First-principles data

With r2SCAN with a full core hole, we obtain for an O atom (neighbours Ga at 1.85 Å (which has 4 O), Zn at 1.91 Å (4 O), In at 2.15 Å (6 O)) in a-InGaZnO (In:Ga:Zn = 1:2:1) (defect-free, quenched sample 1, 1 eV broadening, energy scale calibrated to ZnO's measured peak) (remark: not checked against measurements; a learned potential made the glass) a peak cross-section of the O K-edge absorption (1st of 3 peaks) of 1.37 Mb, a peak cross-section of the O K-edge absorption (2nd of 3 peaks) of 0.97 Mb and a peak cross-section of the O K-edge absorption (3rd of 3 peaks) of 0.39 Mb.
With LAK with a full core hole on r2SCAN geometries, we obtain for an O atom (of a hydroxyl; neighbours Ga at 1.88 Å (which has 4 O), Zn at 2.05 Å (5 O), Zn at 2.24 Å (5 O); H at 1.010 Å; 1.01 Å from the defect) at interstitial H (charge +1; as a hydroxyl; nearest metals Zn at 2.3 Å, Ga at 2.4 Å, Ga at 2.7 Å, Zn at 2.8 Å and Zn at 3.2 Å) in a-InGaZnO (In:Ga:Zn = 1:1:4) (1 eV broadening, energy scale calibrated to ZnO's measured peak) (remark: not checked against measurements; a learned potential made the glass; includes a lasting rearrangement of the glass) a peak cross-section of the O K-edge absorption (1st of 2 peaks) of 1.18 Mb and a peak cross-section of the O K-edge absorption (2nd of 2 peaks) of 1.42 Mb.
With r2SCAN with half a core hole, we obtain for an O atom (of a hydroxyl; neighbours Zn at 1.96 Å (which has 4 O), Zn at 2.14 Å (5 O), Ga at 2.30 Å (6 O); H at 0.983 Å; 0.98 Å from the defect) at interstitial H (charge +1; as a hydroxyl; nearest metals Ga at 2.5 Å, Zn at 2.5 Å, Zn at 2.7 Å, Ga at 2.8 Å and Ga at 3.0 Å) in amorphous InGaZnO4 (1 eV broadening, energy scale calibrated to ZnO's measured peak) (remark: not checked against measurements; a learned potential made the glass; includes a lasting rearrangement of the glass) a peak cross-section of the O K-edge absorption (1st of 3 peaks) of 0.88 Mb, a peak cross-section of the O K-edge absorption (2nd of 3 peaks) of 1.33 Mb and a peak cross-section of the O K-edge absorption (3rd of 3 peaks) of 0.46 Mb.
With LAK with a full core hole on r2SCAN geometries, we obtain for an O atom (of a hydroxyl; neighbours Zn at 1.98 Å (which has 4 O), In at 2.17 Å (5 O), Zn at 2.33 Å (5 O); H at 0.996 Å; 1.0 Å from the defect) at interstitial H (charge +1; as a hydroxyl; nearest metals Zn at 2.5 Å, In at 2.6 Å, Zn at 2.6 Å, Zn at 2.6 Å and Zn at 2.6 Å) in a-In-Zn-O (cation ratio In:Zn = 1:3) (1 eV broadening, energy scale calibrated to ZnO's measured peak) (remark: not checked against measurements; a learned potential made the glass) a peak cross-section of the O K-edge absorption (1st of 2 peaks) of 1.14 Mb and a peak cross-section of the O K-edge absorption (2nd of 2 peaks) of 1.68 Mb.
Calculations on an O atom (neighbours In at 2.08 Å (which has 5 O), In at 2.10 Å (5 O), In at 2.16 Å (5 O)) in a-InGaZnO (In:Ga:Zn = 3:1:2) (defect-free, quenched sample 1, 1 eV broadening, energy scale calibrated to ZnO's measured peak) with r2SCAN with half a core hole (remark: not checked against measurements; a learned potential made the glass) yield a peak cross-section of the O K-edge absorption (1st of 2 peaks) of 1.29 Mb and a peak cross-section of the O K-edge absorption (2nd of 2 peaks) of 0.87 Mb.
Calculations on the mean spectrum of 8 random O atoms in a-InGaZnO (In:Ga:Zn = 4:2:3) (defect-free, quenched sample 4, 1 eV broadening, energy scale calibrated to ZnO's measured peak) with r2SCAN with half a core hole (remark: not checked against measurements; a learned potential made the glass) yield a peak cross-section of the O K-edge absorption (the only peak) of 0.97 Mb.
With LAK with a full core hole on r2SCAN geometries, we obtain for an O atom (neighbours In at 2.07 Å (which has 5 O), In at 2.12 Å (6 O), In at 2.15 Å (6 O)) in amorphous In-Ga-Zn oxide (In:Ga:Zn = 2:1:1) (defect-free, quenched sample 1, 1 eV broadening, energy scale calibrated to ZnO's measured peak) (remark: not checked against measurements; a learned potential made the glass) a peak cross-section of the O K-edge absorption (1st of 5 peaks) of 0.88 Mb, a peak cross-section of the O K-edge absorption (2nd of 5 peaks) of 0.65 Mb, a peak cross-section of the O K-edge absorption (3rd of 5 peaks) of 0.68 Mb, a peak cross-section of the O K-edge absorption (4th of 5 peaks) of 0.47 Mb and a peak cross-section of the O K-edge absorption (5th of 5 peaks) of 0.44 Mb.
With r2SCAN with a full core hole, we obtain for an O atom (neighbours Zn at 1.93 Å (which has 5 O), In at 2.12 Å (6 O), In at 2.15 Å (6 O), In at 2.27 Å (6 O)) in a-In-Zn-O (cation ratio In:Zn = 1:1) (defect-free, quenched sample 3, 1 eV broadening, energy scale calibrated to ZnO's measured peak) (remark: not checked against measurements; a learned potential made the glass) a peak cross-section of the O K-edge absorption (1st of 3 peaks) of 0.97 Mb, a peak cross-section of the O K-edge absorption (2nd of 3 peaks) of 0.89 Mb and a peak cross-section of the O K-edge absorption (3rd of 3 peaks) of 0.67 Mb.
With r2SCAN with a full core hole, we obtain for an O atom (neighbours Ga at 1.87 Å (which has 5 O), Ga at 1.96 Å (5 O), Ga at 1.97 Å (5 O)) in amorphous Ga2O3 (defect-free, quenched sample 2, 1 eV broadening, energy scale calibrated to ZnO's measured peak) (remark: not checked against measurements; a learned potential made the glass) a peak cross-section of the O K-edge absorption (1st of 4 peaks) of 1.40 Mb, a peak cross-section of the O K-edge absorption (2nd of 4 peaks) of 0.76 Mb, a peak cross-section of the O K-edge absorption (3rd of 4 peaks) of 0.79 Mb and a peak cross-section of the O K-edge absorption (4th of 4 peaks) of 0.49 Mb.
Calculations on an O atom (neighbours In at 2.09 Å (which has 5 O), In at 2.09 Å (6 O), In at 2.11 Å (5 O)) in amorphous In2O3 (defect-free, quenched sample 1, 1 eV broadening, energy scale calibrated to ZnO's measured peak) with r2SCAN with half a core hole (remark: not checked against measurements; a learned potential made the glass) yield a peak cross-section of the O K-edge absorption (1st of 3 peaks) of 1.03 Mb, a peak cross-section of the O K-edge absorption (2nd of 3 peaks) of 0.91 Mb and a peak cross-section of the O K-edge absorption (3rd of 3 peaks) of 0.92 Mb.
With r2SCAN with a full core hole, we obtain for an O atom (neighbours Ga at 1.84 Å (which has 4 O), Zn at 1.94 Å (4 O), Ga at 1.97 Å (5 O)) in a-InGaZnO (In:Ga:Zn = 2:2:1) (defect-free, quenched sample 2, 1 eV broadening, energy scale calibrated to ZnO's measured peak) (remark: not checked against measurements; a learned potential made the glass) a peak cross-section of the O K-edge absorption (1st of 3 peaks) of 1.17 Mb, a peak cross-section of the O K-edge absorption (2nd of 3 peaks) of 0.96 Mb and a peak cross-section of the O K-edge absorption (3rd of 3 peaks) of 0.70 Mb.
Calculations on an O atom (neighbours Ga at 1.94 Å (which has 5 O), Zn at 1.99 Å (5 O), In at 2.07 Å (6 O), In at 2.20 Å (5 O)) in a-InGaZnO (In:Ga:Zn = 5:1:6) (defect-free, quenched sample 3, rearranged to a lower form, 1 eV broadening, energy scale calibrated to ZnO's measured peak) with r2SCAN with a full core hole (remark: not checked against measurements; a learned potential made the glass) yield a peak cross-section of the O K-edge absorption (1st of 2 peaks) of 0.84 Mb and a peak cross-section of the O K-edge absorption (2nd of 2 peaks) of 0.92 Mb.
With r2SCAN with half a core hole, we obtain for an O atom (neighbours Ga at 1.90 Å (which has 5 O), In at 2.12 Å (6 O), In at 2.22 Å (6 O), Zn at 2.27 Å (5 O)) in a-InGaZnO (In:Ga:Zn = 4:1:1) (defect-free, quenched sample 4, rearranged to a lower form, 1 eV broadening, energy scale calibrated to ZnO's measured peak) (remark: not checked against measurements; a learned potential made the glass) a peak cross-section of the O K-edge absorption (1st of 2 peaks) of 1.17 Mb and a peak cross-section of the O K-edge absorption (2nd of 2 peaks) of 1.18 Mb.
Calculations on an O atom (neighbours In at 2.16 Å (which has 6 O), In at 2.19 Å (5 O), In at 2.21 Å (5 O), In at 2.41 Å (6 O); 1.77 Å from the defect) at an O vacancy (charge +2; the missing O was bonded to 3 In; nearest metals In at 1.7 Å, In at 2.3 Å, In at 2.4 Å, In at 3.1 Å and In at 3.3 Å) in a-InGaZnO (In:Ga:Zn = 10:1:1) (1 eV broadening, energy scale calibrated to ZnO's measured peak) with r2SCAN with a full core hole (remark: not checked against measurements; a learned potential made the glass; includes a lasting rearrangement of the glass) yield a peak cross-section of the O K-edge absorption (1st of 2 peaks) of 1.25 Mb and a peak cross-section of the O K-edge absorption (2nd of 2 peaks) of 0.69 Mb.
With LAK with a full core hole on r2SCAN geometries, we obtain for an O atom (of a hydroxyl; neighbours Ga at 1.92 Å (which has 5 O), In at 2.14 Å (6 O), In at 2.25 Å (6 O); H at 1.021 Å; 1.02 Å from the defect) at interstitial H (charge +1; as a hydroxyl; nearest metals Ga at 2.4 Å, In at 2.5 Å, Ga at 2.5 Å, In at 2.5 Å and In at 2.6 Å) in amorphous In-Ga oxide (In:Ga = 3:1) (1 eV broadening, energy scale calibrated to ZnO's measured peak) (remark: not checked against measurements; a learned potential made the glass; the structure isn't a minimum in HSE06) a peak cross-section of the O K-edge absorption (1st of 4 peaks) of 0.68 Mb, a peak cross-section of the O K-edge absorption (2nd of 4 peaks) of 1.24 Mb, a peak cross-section of the O K-edge absorption (3rd of 4 peaks) of 0.47 Mb and a peak cross-section of the O K-edge absorption (4th of 4 peaks) of 0.49 Mb.
With r2SCAN with a full core hole, we obtain for an O atom (neighbours Ga at 1.83 Å (which has 4 O), Zn at 1.94 Å (4 O), In at 2.18 Å (5 O)) in a-InGaZnO (In:Ga:Zn = 1:3:6) (defect-free, quenched sample 3, 1 eV broadening, energy scale calibrated to ZnO's measured peak) (remark: not checked against measurements; a learned potential made the glass) a peak cross-section of the O K-edge absorption (1st of 3 peaks) of 0.96 Mb, a peak cross-section of the O K-edge absorption (2nd of 3 peaks) of 0.97 Mb and a peak cross-section of the O K-edge absorption (3rd of 3 peaks) of 0.32 Mb.